| Compound | Space group | Case | Functional | Remark | Result |
|---|---|---|---|---|---|
| AlSiSbN₄ | R3, no. 146 | - | r²SCAN | - | hole conductivity effective mass (directional harmonic mean) 1.673 m0 |
| K₅PtAgO₂ | P4/mmm, no. 123 | - | r²SCAN | - | Hill-averaged shear modulus G_H 13.08 GPa; VRH-averaged elastic modulus E 33.15 GPa; elastic stiffness constant C11 49.53 GPa; elastic stiffness constant C12 5.73 GPa; elastic stiffness constant C13 8.60 GPa; elastic stiffness constant C33 72.60 GPa |
| MgZn2O3 | P-3m1 | - | GGA-PBEsol | - | Hill-averaged shear modulus G_H 82.37 GPa; VRH-averaged elastic modulus E 214.1 GPa; elastic stiffness constant C11 301.5 GPa; elastic stiffness constant C12 119.4 GPa; elastic stiffness constant C13 111.6 GPa |
| Mn4AuC2As | P-6m2 | - | r²SCAN+rVV10 | - | average volume per atom 11.7 Å³ per atom |
| HfNb₂MoC₄ | C2/m, no. 12 | uniaxially strained by -0.75% along [001] | GGA-PBEsol | - | average volume per atom 11.0 Å³ per atom |
| kesterite-type CZTSe | - | strained +3% in shear between [100] and [001] | GGA-PBEsol | - | energy difference ΔE with respect to the unstrained lattice 2.238 meV atom⁻¹; stress in shear 1.062 GPa |
| Cd₄SSe₂Te | P4/mmm, no. 123 | external pressure of 3 GPa | HSE | - | calculated VBM–CBM gap 0.00 eV |
| VZn₅Ag₂ | I4/mmm, no. 139 | - | PET-OMat-S (machine-learned potential) | without LO-TO splitting | highest Γ-point phonon frequency 230 cm^-1 |
| NbW₂CN₂ | Amm2, no. 38 | - | SCAN | - | calculated VBM–CBM gap 0.00 eV |
| BaPt2BiSb | P21/m | - | r²SCAN | - | average volume per atom 25.3 Å³ per atom |
| Fe₂Pd₇ | P-62m, no. 189 | - | PET-OMat-S (machine-learned potential) | - | heat of formation -0.07 eV per atom |
| CoCu | Pm-3m | - | optB88-vdW | - | average volume per atom 11.4 Å³ per atom |